Calculations on W₂RhB₂ (tungsten rhodium boride) (space group P4/mbm, no. 127) with r²SCAN yield a formation energy per atom of -0.28 eV/atom.
With r²SCAN, we obtain for Zr3TaNi2 (space group Fmm2) a formation energy per atom of -0.26 eV/atom.
Calculations on RbPbIrBr6 (space group P-31c) with r²SCAN+rVV10 yield a formation energy per atom of -0.90 eV/atom.
Calculations on CsHg2PuCl8 (space group P-1) with r²SCAN+rVV10 yield a formation energy per atom of -1.60 eV/atom.